Computed values

Within MACE-MPA-0 (machine-learned potential), BeAg2SiTe4 (space group #121) (remark: without LO-TO splitting) is found to have an ω_max(Γ) of 432 1/cm.
Cu8Al (space group #12) was studied in r²SCAN (remark: doubtful: it includes the strain energy of another functional's geometry), where its formation enthalpy equals -0.09 eV/atom.
Within HSE06+D3, S (space group C2/c) (+0.75% biaxial strain in the (100) plane) is found to have a longest center-to-vertex distance in the S coordination polyhedron of 2.054 Å and an ε⊥ (normal to the (100) plane) of -1.232 %.
Y3Ru2Au (space group #123) was studied in SG4, where its formation enthalpy equals -0.46 eV/atom.